r2SCAN gives the (111) OsCa2H6 surface (space group No. 225) (8.3 Å thick film) a CBM depth below vacuum of 0.84 eV.

LDA gives the (0001) SnO2 surface (space group No. 154) (10.6 Å thick film) a CBM depth below vacuum of 6.16 eV. In experiments on SnO2 (phase not stated), the electron affinity is 4.3 eV (conduction band minimum relative to vacuum).

LAK predicts that a film, in (110) orientation, of BP (approximately 10 Å thick) has a CBM depth below vacuum of 4.94 eV.

PBEsol gives the (110) TlCsClI surface (space group No. 99) (10.3 Å thick film) a CBM depth below vacuum of 2.15 eV.

HSEsol gives the (110) chalcopyrite GaCuSe2 surface (10.1 Å thick film) a CBM depth below vacuum of 4.11 eV. Measurements on GaCuSe2 (I-42d) find an electron affinity of 4 eV.

HSE06 predicts that the (11-20) ZnPbSSe surface (space group No. 156) (3.9 Å thick film) (remark: doubtful: the cells may differ in a second way, such as a distortion that only some of them made, so their differences needn't come from the stated change) has a CBM depth below vacuum of 2.28 eV.

PBEsol gives the (110) thortveitite-type In2Ge2O7 surface (space group No. 12) (15.7 Å thick film) a CBM depth below vacuum of 5.77 eV.

PBE gives the (0001) hexagonal GdCl3 surface (8.1 Å thick film) a CBM depth below vacuum of 5.50 eV.

PBE0@PBE gives the (11-20) ZnCdTe2 surface (space group No. 160) (6.6 Å thick film) a CBM depth below vacuum of 3.10 eV.

AM05 gives the (11-20) SnGe2Se3 surface (space group No. 156) (8.0 Å thick film) a CBM depth below vacuum of 3.93 eV.

PBEsol predicts that the (100) tetragonal HfO2 surface (7.2 Å thick film) has a CBM depth below vacuum of 2.10 eV. As measured, HfO2 (phase not stated) has an electron affinity of 2.5 eV.

LDA gives the (11-20) AlIn4P5 surface (space group No. 160) (8.2 Å thick film) a CBM depth below vacuum of 4.22 eV.

TPSS gives the (110) SnPdTh surface (space group No. 216) (14.2 Å thick film) a CBM depth below vacuum of 3.29 eV.

HSE06 predicts that the (101) ZrO2 surface (space group No. 137) (8.8 Å thick film) has a CBM depth below vacuum of 2.46 eV. As measured, ZrO2 (phase not stated) has an electron affinity of 2.4 eV.

PBEsol gives the (11-20) HfSiC2 surface (space group No. 186) (8.3 Å thick film) a CBM depth below vacuum of 2.83 eV.

PBE+D3(BJ) gives a sheet of YScCl6 (space group R3) (1 layer) a CBM depth below vacuum of 4.08 eV.